Simulation summary

| Crystal | Case | Theory | Remark | Result |
|---|---|---|---|---|
| gaseous Ru(Me-amd)(CO) | name: carbonyl(N,N'-dimethylacetamidinato)ruthenium | ωB97M-V//ωB97X-D3(BJ) | - | ΔE for cation relaxation from the neutral equilibrium structure -0.36 eV |
| gaseous As(vinyl) | name: vinylarsenic | ωB97M-V//ωB97X-D3(BJ) | - | ΔE for cation relaxation from the neutral equilibrium structure -0.07 eV; ΔE for anion relaxation from the neutral equilibrium structure -0.05 eV |
| gaseous MgCl(NMe2) | name: chloro(dimethylamido)magnesium | ωB97M-V//ωB97X-D3(BJ) | - | ΔE for cation relaxation from the neutral equilibrium structure -0.23 eV; ΔE for anion relaxation from the neutral equilibrium structure -0.56 eV |
| gaseous B(SH)3 | name: tris(sulfanyl)borane | ωB97M-V//ωB97X-D3(BJ) | - | ΔE for cation relaxation from the neutral equilibrium structure -0.17 eV |
| gaseous CH3CF2CH3 | name: 2,2-difluoropropane | ωB97M-V//ωB97X-D3(BJ) | - | ΔE for cation relaxation from the neutral equilibrium structure -0.82 eV |
| gaseous CrO2H(OiPr) | name: hydrido(isopropoxo)dioxochromium | ωB97M-V//ωB97X-D3(BJ) | - | positive-ion energy change on relaxing from the neutral's geometry (ion undergoes rearrangement) -3.92 eV; ΔE for anion relaxation from the neutral equilibrium structure -0.57 eV |
| gaseous MnOBr2 | name: dibromooxomanganese | ωB97M-V//ωB97X-D3(BJ) | spin-contaminated | positive-ion energy change on relaxing from the neutral's geometry (ion undergoes rearrangement) -1.00 eV; ΔE for anion relaxation from the neutral equilibrium structure -0.55 eV |
| gaseous Mo(iPrCp) | name: (isopropylcyclopentadienyl)molybdenum | ωB97M-V//ωB97X-D3(BJ) | - | positive-ion energy change on relaxing from the neutral's geometry (ion undergoes rearrangement) -0.52 eV; ΔE for anion relaxation from the neutral equilibrium structure -0.16 eV |